crystal  space group  case  theory  result
orthorhombic Ti₃HfCN₃  Amm2, #38  V(C)⁰ center, 32-atom supercell, elemental reference states  r²SCAN  E_form 1.86 eV
tetragonal NbVCo₂  P4/mmm, #123  (110) facet, 5.9 Å thick  GGA-PBEsol  surface formation energy 2.55 J/m²
orthorhombic Cr₃CN  Cmcm, #63  (110) facet, 7.9 Å thick  HSE  calculated band gap Eg 0.00 eV
IrAsTe  -  (010) surface slab, approx. thickness 12 Å, S instead of the outermost Te  optB88-vdW  calculated band gap Eg 0.79 eV